- Zr(NMe2)4 adsorbed on bare anatase TiO2(101), adsorbed without dissociation, 0.52/nm²: r2SCAN+rVV10 (remark: partly dissociated, with a bond stretched by over 18%) shortest bond from adsorbate Zr to surface O 2.10 Å, shortest bond from adsorbate N to surface Ti 2.10 Å, largest change in Zr-N bond length on adsorption 0.374 Å, largest change in C-N bond length on adsorption 0.035 Å, largest change in C-H bond length on adsorption -0.014 Å
- ZrCl4 on clean α-Al2O3(0001), adsorbed without dissociation, 0.73/nm²: r2SCAN+rVV10 shortest bond from adsorbate Zr to surface O 2.08 Å, shortest bond from adsorbate Cl to surface Al 2.25 Å, largest change in Zr-Cl bond length on adsorption 0.309 Å